Computed values

the gas-phase ligand exchange Pt(MeCp)(CH3)3 + BCl3 → Pt(MeCp)(CH3)2Cl + BCl2CH3 was studied in r2SCAN-D4//ωB97X-D3(BJ) (remark: not checked against measurements; part of the path wasn't followed, so the barrier may be higher), where its activation enthalpy ΔH‡ at 298 K for the singlet pathway from isolated reactants equals 63.1 kJ/mol. the gas-phase oxidative addition Pt(CH3)2(CO) + HCl → PtH(CH3)2Cl(CO) was studied in r2SCAN-D4//ωB97X-D3(BJ) (remark: the same calculation in ωB97M-V missed its lab check on activation energies), where its activation enthalpy ΔH‡ at 298 K for the singlet pathway from isolated reactants equals -21.2 kJ/mol.